According to r²SCAN, an O atom (neighbours Ga at 1.84 Å (which has 4 O), Zn at 2.13 Å (4 O), In at 2.24 Å (5 O), In at 2.57 Å (6 O); 2.79 Å from the defect) at an O vacancy holding one H (charge +1; as H on metal; the missing O was bonded to 1 Ga and 3 Zn; nearest metals Zn at 1.8 Å, Zn at 2.0 Å, Zn at 2.3 Å, Ga at 2.9 Å and Zn at 3.4 Å) in amorphous phase of In-Ga-Zn-O with 2:1:3 cation stoichiometry (remark: not checked against measurements; a learned potential made the glass; without the cell's charged background, about 0.2 eV higher per unit of positive charge; with the core hole its sign may differ) has an initial-state O 1s binding-energy shift (relative to its element's mean in the defect-free film) of 0.25 eV and an initial-state O 1s binding-energy shift (relative to the same atom without the defect) of 0.29 eV. According to r²SCAN, an O atom (bonded to 1 Ga and 2 Zn; 2.68 Å from the defect) at interstitial H (charge -1; as a hydroxyl; nearest metals Zn at 2.2 Å, Zn at 2.5 Å, Ga at 2.5 Å, Ga at 2.7 Å and Ga at 2.7 Å) in amorphous ternary oxide containing gallium and zinc in a mole ratio of 2 to 1 (remark: not checked against measurements; a learned potential made the glass; the structure isn't a minimum in HSE06; metals trap two of the electrons; includes a lasting rearrangement of the glass; without the cell's charged background, about 0.2 eV higher per unit of positive charge; with the core hole its sign may differ) has an initial-state O 1s binding-energy shift (relative to its element's mean in the defect-free film) of -0.34 eV and an initial-state O 1s binding-energy shift (relative to the same atom without the defect) of -0.19 eV. According to r²SCAN, an O atom (bonded to 2 In and 1 Ga; 3.02 Å from the defect) at an O vacancy holding one H (charge -1; as H on metal; the missing O was bonded to 3 Ga; nearest metals Ga at 2.0 Å, Ga at 2.0 Å, Ga at 2.6 Å, In at 3.2 Å and Ga at 3.3 Å) in amorphous ternary oxide containing indium and gallium in a mole ratio of 1 to 2 (remark: not checked against measurements; a learned potential made the glass; metals trap two of the electrons, and in HSE06 such forms are almost never as stable as charge +1; without the cell's charged background, about 0.2 eV higher per unit of positive charge; with the core hole its sign may differ) has an initial-state O 1s binding-energy shift (relative to its element's mean in the defect-free film) of -0.60 eV and an initial-state O 1s binding-energy shift (relative to the same atom without the defect) of -0.02 eV. According to r²SCAN, an O atom (bonded to 3 In; to 4 In without the defect; 1.76 Å from the defect) at an O vacancy (charge +2; the missing O was bonded to 4 In and 1 Zn; nearest metals Zn at 2.3 Å, In at 2.4 Å, In at 2.4 Å, In at 2.5 Å and In at 2.8 Å) in amorphous ternary oxide containing indium and zinc in a mole ratio of 2 to 1 (remark: not checked against measurements; a learned potential made the glass; includes a lasting rearrangement of the glass; without the cell's charged background, about 0.2 eV higher per unit of positive charge; with the core hole its sign may differ) has an initial-state O 1s binding-energy shift (relative to its element's mean in the defect-free film) of 0.06 eV and an initial-state O 1s binding-energy shift (relative to the same atom without the defect) of -0.08 eV. According to r²SCAN, an O atom (bonded to 2 In and 2 Ga; 2.59 Å from the defect) at an O vacancy holding two H (charge +2; as one H on metal and a hydroxyl; the missing O was bonded to 3 In and 1 Ga; nearest metals In at 2.1 Å, Ga at 2.2 Å, In at 2.2 Å, In at 2.5 Å and In at 3.4 Å) in amorphous ternary oxide containing indium and gallium in a mole ratio of 3 to 1 (remark: not checked against measurements; a learned potential made the glass; without the cell's charged background, about 0.2 eV higher per unit of positive charge; with the core hole its sign may differ) has an initial-state O 1s binding-energy shift (relative to its element's mean in the defect-free film) of 0.47 eV and an initial-state O 1s binding-energy shift (relative to the same atom without the defect) of 0.55 eV. At the r²SCAN level, an O atom (bonded to 3 In; 2.76 Å from the defect) at an O vacancy holding two H (charge +2; as one H on metal and a hydroxyl; the missing O was bonded to 4 In; nearest metals In at 2.1 Å, In at 2.2 Å, In at 2.5 Å, In at 2.6 Å and Ga at 3.6 Å) in amorphous ternary oxide containing indium and gallium in a mole ratio of 2 to 1 (remark: not checked against measurements; a learned potential made the glass; without the cell's charged background, about 0.2 eV higher per unit of positive charge; with the core hole its sign may differ) shows an initial-state O 1s binding-energy shift (relative to its element's mean in the defect-free film) of -0.12 eV and an initial-state O 1s binding-energy shift (relative to the same atom without the defect) of 0.17 eV. According to r²SCAN, an O atom (bonded to 1 In and 2 Ga; 3.62 Å from the defect) at an O vacancy (charge 0; the missing O was bonded to 1 In and 2 Ga; nearest metals Ga at 1.6 Å, Ga at 1.6 Å, In at 2.3 Å, Ga at 3.5 Å and Ga at 3.8 Å) in amorphous phase of In-Ga-Zn-O with 2:3:1 cation stoichiometry (remark: not checked against measurements; a learned potential made the glass; with the core hole its sign may differ) has an initial-state O 1s binding-energy shift (relative to its element's mean in the defect-free film) of -0.30 eV and an initial-state O 1s binding-energy shift (relative to the same atom without the defect) of -0.07 eV. At the r²SCAN level, an O atom (bonded to 1 In and 3 Zn; 2.28 Å from the defect) at interstitial H (charge +1; as a hydroxyl; nearest metals Zn at 2.4 Å, Zn at 2.4 Å, Zn at 2.5 Å, Zn at 2.8 Å and Zn at 2.8 Å) in amorphous In-Zn oxide (In:Zn = 1:5) (remark: not checked against measurements; a learned potential made the glass; without the cell's charged background, about 0.2 eV higher per unit of positive charge; with the core hole its sign may differ) shows an initial-state O 1s binding-energy shift (relative to its element's mean in the defect-free film) of -0.26 eV and an initial-state O 1s binding-energy shift (relative to the same atom without the defect) of 0.16 eV. At the r²SCAN level, an O atom (bonded to 3 In and 1 Zn; 3.43 Å from the defect) at an O vacancy with one H 2.5 Å away (charge -1; as H on metal; the missing O was bonded to 3 In and 1 Zn; the metals nearest to the vacant site are In at 1.6 Å, In at 1.8 Å, Zn at 2.7 Å, In at 2.7 Å and In at 3.3 Å) in amorphous phase of In-Ga-Zn-O with 5:1:3 cation stoichiometry (remark: not checked against measurements; a learned potential made the glass; metals trap two of the electrons, and in HSE06 such forms are almost never as stable as charge +1; without the cell's charged background, about 0.2 eV higher per unit of positive charge; with the core hole its sign may differ) shows an initial-state O 1s binding-energy shift (relative to its element's mean in the defect-free film) of 0.18 eV and an initial-state O 1s binding-energy shift (relative to the same atom without the defect) of -0.07 eV. At the r²SCAN level, an O atom (bonded to 2 In and 2 Zn; 3.45 Å from the defect) at interstitial H (charge -1; as a hydroxyl; nearest metals Zn at 2.4 Å, Zn at 2.9 Å, In at 2.9 Å, Zn at 2.9 Å and In at 3.0 Å) in amorphous In-Zn oxide (In:Zn = 1:3) (remark: not checked against measurements; a learned potential made the glass; it may ionize in a larger cell; metals trap two of the electrons, and in HSE06 such forms are almost never as stable as charge +1; includes a lasting rearrangement of the glass; without the cell's charged background, about 0.2 eV higher per unit of positive charge; with the core hole its sign may differ) shows an initial-state O 1s binding-energy shift (relative to its element's mean in the defect-free film) of 0.05 eV and an initial-state O 1s binding-energy shift (relative to the same atom without the defect) of -0.08 eV. At the r²SCAN level, an O atom (bonded to 3 In and 1 Zn; 3.08 Å from the defect) at interstitial H (charge -1; as a hydroxyl; nearest metals Zn at 2.3 Å, In at 2.5 Å, Zn at 2.5 Å, Zn at 2.7 Å and In at 3.0 Å) in amorphous ternary oxide containing indium and zinc in a mole ratio of 1 to 1 (remark: not checked against measurements; a learned potential made the glass; it may ionize in a larger cell; metals trap two of the electrons, and in HSE06 such forms are almost never as stable as charge +1; includes a lasting rearrangement of the glass; without the cell's charged background, about 0.2 eV higher per unit of positive charge; with the core hole its sign may differ) shows an initial-state O 1s binding-energy shift (relative to its element's mean in the defect-free film) of 0.21 eV and an initial-state O 1s binding-energy shift (relative to the same atom without the defect) of 0.19 eV. At the r²SCAN level, an O atom (bonded to 2 Ga and 1 Zn; 2.54 Å from the defect) at an O vacancy holding one H (charge -1; as H on metal; the missing O was bonded to 1 Ga and 3 Zn; nearest metals Ga at 1.6 Å, Zn at 1.8 Å, Zn at 2.1 Å, Zn at 2.7 Å and Ga at 3.2 Å) in amorphous ternary oxide containing gallium and zinc in a mole ratio of 1 to 5 (remark: not checked against measurements; a learned potential made the glass; metals trap two of the electrons, and in HSE06 such forms are almost never as stable as charge +1; without the cell's charged background, about 0.2 eV higher per unit of positive charge; with the core hole its sign may differ) shows an initial-state O 1s binding-energy shift (relative to its element's mean in the defect-free film) of -0.19 eV and an initial-state O 1s binding-energy shift (relative to the same atom without the defect) of -0.07 eV. According to r²SCAN, an O atom (bonded to 2 In, 1 Ga and 1 Zn; 3.30 Å from the defect) at an O vacancy (charge 0; the missing O was bonded to 1 In, 1 Ga and 1 Zn; nearest metals In at 1.8 Å, Ga at 2.5 Å, Zn at 2.6 Å, Zn at 2.7 Å and In at 3.3 Å) in amorphous phase of In-Ga-Zn-O with 3:2:1 cation stoichiometry (remark: not checked against measurements; a learned potential made the glass; it may ionize in a larger cell; with the core hole its sign may differ) has an initial-state O 1s binding-energy shift (relative to its element's mean in the defect-free film) of 0.54 eV and an initial-state O 1s binding-energy shift (relative to the same atom without the defect) of -0.08 eV. At the r²SCAN level, an O atom (neighbours Zn at 1.95 Å (which has 5 O), In at 2.17 Å (5 O), In at 2.20 Å (5 O), In at 2.29 Å (7 O); 2.58 Å from the defect) at interstitial H (charge -1; as H on metal; nearest metals Zn at 1.7 Å, In at 1.9 Å, In at 3.1 Å, Zn at 3.2 Å and In at 3.2 Å) in amorphous phase of In-Ga-Zn-O with 4:1:1 cation stoichiometry (remark: not checked against measurements; a learned potential made the glass; usually not the lowest form at this charge; without the cell's charged background, about 0.2 eV higher per unit of positive charge; with the core hole its sign may differ) shows an initial-state O 1s binding-energy shift (relative to its element's mean in the defect-free film) of -0.51 eV and an initial-state O 1s binding-energy shift (relative to the same atom without the defect) of 0.31 eV. According to r²SCAN, an O atom (bonded to 1 In and 2 Ga; 3.28 Å from the defect) at an O vacancy holding one H (charge -1; as H on metal; the missing O was bonded to 2 In, 1 Ga and 1 Zn; nearest metals Zn at 2.0 Å, Ga at 2.1 Å, In at 2.3 Å, In at 2.5 Å and In at 3.2 Å) in amorphous phase of In-Ga-Zn-O with 3:1:1 cation stoichiometry (remark: not checked against measurements; a learned potential made the glass; it may ionize in a larger cell; metals trap two of the electrons, and in HSE06 such forms are almost never as stable as charge +1; without the cell's charged background, about 0.2 eV higher per unit of positive charge; with the core hole its sign may differ) has an initial-state O 1s binding-energy shift (relative to its element's mean in the defect-free film) of 0.39 eV and an initial-state O 1s binding-energy shift (relative to the same atom without the defect) of 0.36 eV. According to r²SCAN, an O atom (bonded to 1 Ga and 3 Zn; 3.33 Å from the defect) at an O vacancy with one H 4.2 Å away (charge -1; as H on metal; the missing O was bonded to 4 Zn; the metals nearest to the vacant site are Zn at 1.5 Å, Zn at 1.7 Å, In at 2.1 Å, Zn at 2.7 Å and Zn at 3.3 Å) in amorphous phase of In-Ga-Zn-O with 1:1:4 cation stoichiometry (remark: not checked against measurements; a learned potential made the glass; it may ionize in a larger cell; metals trap two of the electrons, and in HSE06 such forms are almost never as stable as charge +1; without the cell's charged background, about 0.2 eV higher per unit of positive charge; with the core hole its sign may differ) has an initial-state O 1s binding-energy shift (relative to its element's mean in the defect-free film) of -0.30 eV and an initial-state O 1s binding-energy shift (relative to the same atom without the defect) of -0.17 eV. According to r²SCAN, an O atom (bonded to 2 Ga and 1 Zn; 3.12 Å from the defect) at an O vacancy (charge +2; the missing O was bonded to 1 In and 2 Zn; nearest metals Zn at 2.0 Å, Zn at 2.4 Å, In at 2.7 Å, Ga at 3.1 Å and Ga at 3.5 Å) in amorphous phase of In-Ga-Zn-O with 1:1:2 cation stoichiometry (remark: not checked against measurements; a learned potential made the glass; without the cell's charged background, about 0.2 eV higher per unit of positive charge; with the core hole its sign may differ) has an initial-state O 1s binding-energy shift (relative to its element's mean in the defect-free film) of 0.47 eV and an initial-state O 1s binding-energy shift (relative to the same atom without the defect) of 0.04 eV. At the r²SCAN level, an O atom (bonded to 2 Ga and 2 Zn; 3.98 Å from the defect) at an O vacancy holding one H (charge -1; as H on metal; the missing O was bonded to 1 In, 1 Ga and 1 Zn; nearest metals Ga at 1.8 Å, Zn at 2.1 Å, In at 2.6 Å, Zn at 3.0 Å and Ga at 3.2 Å) in amorphous phase of In-Ga-Zn-O with 1:2:1 cation stoichiometry (remark: not checked against measurements; a learned potential made the glass; it may ionize in a larger cell; metals trap two of the electrons, and in HSE06 such forms are almost never as stable as charge +1; without the cell's charged background, about 0.2 eV higher per unit of positive charge; with the core hole its sign may differ) shows an initial-state O 1s binding-energy shift (relative to its element's mean in the defect-free film) of 0.17 eV and an initial-state O 1s binding-energy shift (relative to the same atom without the defect) of -0.40 eV. At the r²SCAN level, an O atom (neighbours Ga at 1.84 Å (which has 4 O), Ga at 1.86 Å (4 O), In at 2.16 Å (5 O); 3.61 Å from the defect) at an O vacancy (charge +2; the missing O was bonded to 1 In and 2 Ga; nearest metals Ga at 1.8 Å, In at 1.9 Å, Ga at 2.9 Å, Ga at 3.2 Å and In at 3.7 Å) in amorphous ternary oxide containing indium and gallium in a mole ratio of 1 to 1 (remark: not checked against measurements; a learned potential made the glass; without the cell's charged background, about 0.2 eV higher per unit of positive charge; with the core hole its sign may differ) shows an initial-state O 1s binding-energy shift (relative to its element's mean in the defect-free film) of 0.45 eV and an initial-state O 1s binding-energy shift (relative to the same atom without the defect) of 0.71 eV. At the r²SCAN level, an O atom (bonded to 2 In and 2 Ga; to 2 In and 1 Ga without the defect; 2.59 Å from the defect) at interstitial H (charge -1; as H on metal; nearest metals Ga at 1.8 Å, In at 1.9 Å, Ga at 2.6 Å, In at 2.8 Å and Zn at 3.5 Å) in amorphous InGaZnO4 generated with a cooling rate of 3 K/ps (remark: not checked against measurements; a learned potential made the glass; usually not the lowest form at this charge; includes a lasting rearrangement of the glass; without the cell's charged background, about 0.2 eV higher per unit of positive charge; with the core hole its sign may differ) shows an initial-state O 1s binding-energy shift (relative to its element's mean in the defect-free film) of 0.19 eV and an initial-state O 1s binding-energy shift (relative to the same atom without the defect) of 0.17 eV. According to r²SCAN, an O atom (bonded to 3 Ga; 3.70 Å from the defect) at an O vacancy (charge 0; the missing O was bonded to 2 Ga; nearest metals Ga at 1.4 Å, Ga at 1.6 Å, Ga at 2.7 Å, Ga at 3.6 Å and Ga at 3.6 Å) in amorphous Ga2O3 (remark: not checked against measurements; a learned potential made the glass; with the core hole its sign may differ) has an initial-state O 1s binding-energy shift (relative to its element's mean in the defect-free film) of 0.32 eV and an initial-state O 1s binding-energy shift (relative to the same atom without the defect) of -0.07 eV. According to r²SCAN, an O atom (bonded to 2 Ga and 1 Zn; 3.46 Å from the defect) at an O vacancy (charge 0; the missing O was bonded to 1 Ga and 2 Zn; nearest metals Ga at 1.5 Å, Zn at 1.6 Å, Zn at 2.5 Å, Ga at 3.2 Å and Ga at 3.5 Å) in amorphous ternary oxide containing gallium and zinc in a mole ratio of 5 to 1 (remark: not checked against measurements; a learned potential made the glass; with the core hole its sign may differ) has an initial-state O 1s binding-energy shift (relative to its element's mean in the defect-free film) of -0.58 eV and an initial-state O 1s binding-energy shift (relative to the same atom without the defect) of -0.05 eV. According to r²SCAN, an O atom (bonded to 3 Ga; 2.64 Å from the defect) at an O vacancy with two H 3.9 and 4.1 Å away (charge 0; as two H on metals; the missing O was bonded to 3 Ga; the metals nearest to the vacant site are Ga at 2.1 Å, Ga at 2.1 Å, Ga at 2.8 Å, Ga at 2.9 Å and Ga at 2.9 Å) in amorphous ternary oxide containing indium and gallium in a mole ratio of 1 to 5 (remark: not checked against measurements; a learned potential made the glass; includes a lasting rearrangement of the glass; with the core hole its sign may differ) has an initial-state O 1s binding-energy shift (relative to its element's mean in the defect-free film) of -0.16 eV and an initial-state O 1s binding-energy shift (relative to the same atom without the defect) of -0.04 eV. According to r²SCAN, an O atom (of a hydroxyl; neighbours Ga at 1.92 Å (which has 4 O), Zn at 2.05 Å (4 O), Zn at 2.16 Å (4 O); H at 1.005 Å; 1.01 Å from the defect) at an O vacancy holding two H (charge +2; as one H on metal and a hydroxyl; the missing O was bonded to 4 Zn; nearest metals Zn at 1.8 Å, Zn at 2.1 Å, Zn at 2.7 Å, Zn at 2.9 Å and Ga at 3.5 Å) in amorphous phase of In-Ga-Zn-O with 1:3:6 cation stoichiometry (remark: not checked against measurements; a learned potential made the glass; without the cell's charged background, about 0.2 eV higher per unit of positive charge; with the core hole its sign may differ) has an initial-state O 1s binding-energy shift (relative to its element's mean in the defect-free film) of 1.46 eV and an initial-state O 1s binding-energy shift (relative to the same atom without the defect) of 1.92 eV. According to r²SCAN, an O atom (bonded to 2 Ga and 1 Zn; 3.18 Å from the defect) at an O vacancy (charge +2; the missing O was bonded to 3 Ga; nearest metals Ga at 1.8 Å, Ga at 1.8 Å, Ga at 2.3 Å, Zn at 3.3 Å and Zn at 3.4 Å) in amorphous ternary oxide containing gallium and zinc in a mole ratio of 1 to 1 (remark: not checked against measurements; a learned potential made the glass; includes a lasting rearrangement of the glass; without the cell's charged background, about 0.2 eV higher per unit of positive charge; with the core hole its sign may differ) has an initial-state O 1s binding-energy shift (relative to its element's mean in the defect-free film) of 0.41 eV and an initial-state O 1s binding-energy shift (relative to the same atom without the defect) of -0.03 eV. At the r²SCAN level, an O atom (neighbours Ga at 1.85 Å (which has 4 O), Zn at 1.90 Å (4 O), Zn at 1.91 Å (4 O)) in amorphous In-Ga-Zn oxide (In:Ga:Zn = 1:3:2) (defect-free, quenched sample 6) (remark: not checked against measurements; a learned potential made the glass) shows an initial-state O 1s binding-energy shift (relative to its element's mean in the defect-free film) of 0.29 eV. At the r²SCAN level, an O atom (neighbours Zn at 1.93 Å (which has 4 O), Zn at 1.96 Å (4 O), In at 2.17 Å (6 O), In at 2.35 Å (6 O)) in amorphous In-Zn oxide (In:Zn = 1:2) (defect-free, quenched sample 3) (remark: not checked against measurements; a learned potential made the glass) shows an initial-state O 1s binding-energy shift (relative to its element's mean in the defect-free film) of -0.16 eV. According to r²SCAN, an O atom (bonded to 4 In; 2.87 Å from the defect) at an O vacancy holding one H (charge +1; as H on metal; the missing O was bonded to 1 In and 2 Zn; nearest metals Zn at 1.8 Å, Zn at 1.9 Å, In at 2.0 Å, In at 3.2 Å and In at 3.7 Å) in amorphous ternary oxide containing indium and zinc in a mole ratio of 5 to 1 (remark: not checked against measurements; a learned potential made the glass; without the cell's charged background, about 0.2 eV higher per unit of positive charge; with the core hole its sign may differ) has an initial-state O 1s binding-energy shift (relative to its element's mean in the defect-free film) of 0.13 eV and an initial-state O 1s binding-energy shift (relative to the same atom without the defect) of 0.27 eV. At the r²SCAN level, an O atom (bonded to 3 In and 1 Zn; 3.85 Å from the defect) at an O vacancy with one H 2.1 Å away (charge -1; as H on metal; the missing O was bonded to 2 In and 1 Ga; the metals nearest to the vacant site are Ga at 1.5 Å, In at 1.7 Å, In at 2.3 Å, Ga at 3.8 Å and In at 3.9 Å) in amorphous In-Ga-Zn oxide (In:Ga:Zn = 2:1:1) (remark: not checked against measurements; a learned potential made the glass; metals trap two of the electrons, and in HSE06 such forms are almost never as stable as charge +1; without the cell's charged background, about 0.2 eV higher per unit of positive charge; with the core hole its sign may differ) shows an initial-state O 1s binding-energy shift (relative to its element's mean in the defect-free film) of 0.26 eV and an initial-state O 1s binding-energy shift (relative to the same atom without the defect) of -0.02 eV. At the r²SCAN level, an O atom (bonded to 3 In and 1 Zn; 2.74 Å from the defect) at interstitial H (charge -1; as a hydroxyl; nearest metals Zn at 2.6 Å, In at 2.7 Å, Ga at 2.8 Å, In at 2.9 Å and In at 2.9 Å) in amorphous phase of In-Ga-Zn-O with 5:1:6 cation stoichiometry (remark: not checked against measurements; a learned potential made the glass; it may ionize in a larger cell; metals trap two of the electrons, and in HSE06 such forms are almost never as stable as charge +1; without the cell's charged background, about 0.2 eV higher per unit of positive charge; with the core hole its sign may differ) shows an initial-state O 1s binding-energy shift (relative to its element's mean in the defect-free film) of -0.44 eV and an initial-state O 1s binding-energy shift (relative to the same atom without the defect) of -0.12 eV. According to r²SCAN, an O atom (neighbours Zn at 2.12 Å (which has 4 O), In at 2.15 Å (5 O), In at 2.15 Å (6 O), In at 2.18 Å (5 O)) in amorphous phase of In-Ga-Zn-O with 10:1:1 cation stoichiometry (defect-free, quenched sample 7) (remark: not checked against measurements; a learned potential made the glass) has an initial-state O 1s binding-energy shift (relative to its element's mean in the defect-free film) of 0.43 eV.